PBEsol on rescaled r²SCAN geometries gives H trapped at a vacancy of Ru in RuO2 [P42/mnm] (H next to 1 O) (remark: not checked against measurements; run without spin, though r2SCAN would give the crystal moments; it has a very soft mode at the vacancy, so its vibrations are rough) a H–vacancy binding energy (relative to interstitial H, positive for attraction, with r2SCAN ZPE correction) of 1.27 eV.
r2SCAN meta-GGA gives H bound to the V vacancy in VC [No. 225] (5 V neighboring H, with off-lattice displacement of host C) (remark: not checked against measurements; run without spin, though r2SCAN would give the crystal moments; the lone vacancy reconstructs, with host C displaced off the lattice sites) an Eb of interstitial H to the vacancy (no ZPE, Eb > 0 for attraction) of 2.07 eV and a vacancy trapping energy of interstitial hydrogen with zero-point correction (positive when trapping is favorable) of 2.20 eV.
r2SCAN meta-GGA predicts that H bound to the Hf vacancy in HfN [No. 225] (H coordinated by 1 N) (remark: not checked against measurements) has an Eb of interstitial H to the vacancy (no ZPE, Eb > 0 for attraction) of 0.23 eV and a vacancy trapping energy of interstitial hydrogen with zero-point correction (positive when trapping is favorable) of 0.22 eV.
PBEsol on rescaled r²SCAN geometries gives H bound to the Mo vacancy in MoP [No. 187] (H coordinated by 2 Mo) (remark: not checked against measurements) an Eb of interstitial H to the vacancy (no ZPE, Eb > 0 for attraction) of 0.50 eV and a H–vacancy binding energy (relative to interstitial H, positive for attraction, with r2SCAN ZPE correction) of 0.52 eV.
RPBE on rescaled r²SCAN geometries gives H bound to the N vacancy in WN [No. 221] (H coordinated by 4 W) (remark: not checked against measurements) an Eb of interstitial H to the vacancy (no ZPE, Eb > 0 for attraction) of 1.04 eV and a H–vacancy binding energy (relative to interstitial H, positive for attraction, with r2SCAN ZPE correction) of 1.02 eV.
r2SCAN meta-GGA predicts that H trapped at a vacancy in Al [Fm-3m] (H next to 3 Al) has an Eb of interstitial H to the vacancy (no ZPE, Eb > 0 for attraction) of 0.46 eV and a vacancy trapping energy of interstitial hydrogen with zero-point correction (positive when trapping is favorable) of 0.46 eV.
PBEsol on rescaled r²SCAN geometries gives the bound vacancy–hydrogen pair in W [No. 229] (H coordinated by 5 W) (remark: it has a very soft mode at the vacancy, so its vibrations are rough) a H–vacancy binding energy (relative to interstitial H, positive for attraction, with r2SCAN ZPE correction) of 1.39 eV.
r²SCAN+rVV10 on rescaled r²SCAN geometries predicts that H bound to the Ru vacancy in RuAl [No. 221] (H coordinated by 1 Ru) (remark: not checked against measurements) has an Eb of interstitial H to the vacancy (no ZPE, Eb > 0 for attraction) of 0.56 eV and a H–vacancy binding energy (relative to interstitial H, positive for attraction, with r2SCAN ZPE correction) of 0.62 eV.
PBEsol on rescaled r²SCAN geometries predicts that H trapped at a vacancy of N in VN [P-6m2] (H next to 6 V and 8 N) (remark: not checked against measurements) has an Eb of interstitial H to the vacancy (no ZPE, Eb > 0 for attraction) of 0.94 eV and a H–vacancy binding energy (relative to interstitial H, positive for attraction, with r2SCAN ZPE correction) of 1.07 eV.
r²SCAN+rVV10 on rescaled r²SCAN geometries gives H trapped at a vacancy of Os in OsAl [Pm-3m] (H next to 1 Os and 4 Al) (remark: not checked against measurements) an Eb of interstitial H to the vacancy (no ZPE, Eb > 0 for attraction) of 0.82 eV and a H–vacancy binding energy (relative to interstitial H, positive for attraction, with r2SCAN ZPE correction) of 0.87 eV.
RPBE on rescaled r²SCAN geometries predicts that H bound to the Ir vacancy in IrSi [No. 62] (H adjacent to 1 Ir and 1 Si) (remark: not checked against measurements) has an Eb of interstitial H to the vacancy (no ZPE, Eb > 0 for attraction) of 0.66 eV and a H–vacancy binding energy (relative to interstitial H, positive for attraction, with r2SCAN ZPE correction) of 0.59 eV.
RPBE on rescaled r²SCAN geometries predicts that H bound to the Pd vacancy in Pd2Si [No. 189] (lowest in energy of the symmetry-distinct Pd sites, H–Pd coordination number 2) (remark: not checked against measurements) has an Eb of interstitial H to the vacancy (no ZPE, Eb > 0 for attraction) of 0.33 eV and a H–vacancy binding energy (relative to interstitial H, positive for attraction, with r2SCAN ZPE correction) of 0.30 eV.
r²SCAN+rVV10 on rescaled r²SCAN geometries predicts that H trapped at a vacancy of N in ZrN [Fm-3m] (H next to 6 Zr) (remark: not checked against measurements) has an Eb of interstitial H to the vacancy (no ZPE, Eb > 0 for attraction) of 1.91 eV and a H–vacancy binding energy (relative to interstitial H, positive for attraction, with r2SCAN ZPE correction) of 2.01 eV.
RPBE on rescaled r²SCAN geometries predicts that H bound to the Al vacancy in CuAl2 [No. 140] (H coordinated by 2 Al) (remark: not checked against measurements) has an Eb of interstitial H to the vacancy (no ZPE, Eb > 0 for attraction) of 0.20 eV and a H–vacancy binding energy (relative to interstitial H, positive for attraction, with r2SCAN ZPE correction) of 0.19 eV.
PBEsol on rescaled r²SCAN geometries predicts that H bound to the Si vacancy in RhSi [No. 62] (H coordinated by 3 Rh) (remark: not checked against measurements) has an Eb of interstitial H to the vacancy (no ZPE, Eb > 0 for attraction) of 1.14 eV and a H–vacancy binding energy (relative to interstitial H, positive for attraction, with r2SCAN ZPE correction) of 1.14 eV.
PBEsol on rescaled r²SCAN geometries predicts that H bound to the V vacancy in V2N [No. 162] (H adjacent to 5 V and 2 N) (remark: not checked against measurements) has an Eb of interstitial H to the vacancy (no ZPE, Eb > 0 for attraction) of 0.16 eV and a H–vacancy binding energy (relative to interstitial H, positive for attraction, with r2SCAN ZPE correction) of 0.14 eV.